Computed values

According to rev-vdW-DF2, MoOI adsorbed on Mo(110) precovered with 10.7 O per nm² (1.12 nm² cell) (remark: the layer rearranges into a higher form than its reference, and a lower one may exist; the layer has a lower arrangement that the search missed) has a shortest Mo_ads–Mo_surf distance of 2.43 Å, a shortest I–Mo bond length between adsorbate and surface of 2.98 Å, a shortest O–Mo bond length between adsorbate and surface of 2.06 Å, an intramolecular Mo–I bond length of the adsorbed species of 2.77 Å and an intramolecular Mo–O bond length of the adsorbed species of 2.06 Å.
At the rev-vdW-DF2 level, Mo((CH3)3CNH)(NH) adsorbed on Mo/N-terminated β-Mo2N(001) shows a shortest Mo_ads–Mo_surf distance of 2.61 Å, a shortest N–Mo bond length between adsorbate and surface of 2.07 Å, a largest C-C bond length inside the adsorbate of 1.54 Å, a maximum Mo–N bond distance in the adsorbate of 2.11 Å and an intramolecular C–N bond length of the adsorbed species of 1.50 Å.